First-principles data

formula, system, theory, remark, mean high-frequency relative permittivity
"tetragonal P42/nmc ZrO2 with Sc and V substituting 6.25% and 6.25% of the cations, respectively", "zero stress, one Zr28Sc2V2O64 special quasirandom structure (SQS)", PBEsol, "not checked against measurements; the tetragonal cell is distorted, and is tetragonal only on average; the cell is held, and may deform if free", 5.64